unsupported 8-cation-layer (110) slab cleaved from ferroelectric o-ZrO2 (Pca21), polar axis: c, adsorbed HCl: 3 per face, cell area: 37 Å² by r²SCAN+rVV10 (remark: not checked against measurements) => layer-averaged bond length for cation layer 1 (layer 1 outermost, both faces averaged) 2.229 Å, layer-averaged bond length for cation layer 2 (layer 1 outermost, both faces averaged) 2.150 Å, layer-averaged bond length for cation layer 3 (layer 1 outermost, both faces averaged) 2.144 Å, layer-averaged bond length for cation layer 4 (layer 1 outermost, both faces averaged) 2.142 Å
unsupported 3-cation-layer (011) slab cleaved from ferroelectric o-HfO2 (Pca21), polar axis [001], no adsorbates, faces labeled by the initial (as-cut) polarization direction by r²SCAN+rVV10 (remark: not checked against measurements; the film left that phase as it relaxed, and what it became depends on the search) => average nearest-neighbour bond length in cation plane 1 starting from the polarisation's positive face 2.047 Å, average nearest-neighbour bond length in cation plane 2 starting from the polarisation's positive face 2.092 Å, average nearest-neighbour bond length in cation plane 3 starting from the polarisation's positive face 2.051 Å